Formula  Space group  System  Theory  Remark  Electron affinity [eV]
In$_4$AlAs$_5$  R3m  (11-20) face, 6.5 Å film  PBE  -  4.47
InGaSSe  R3m  2D sheet, 3 layers  PBE+D3(BJ)  doubtful  4.04
ε-GaTe  -  2D sheet, 1 layer  r2SCAN+D3(BJ)  -  3.68
In$_2$GaAl$_2$As$_5$  R3m  (11-20) face, 6.2 Å film  PBEsol  -  4.83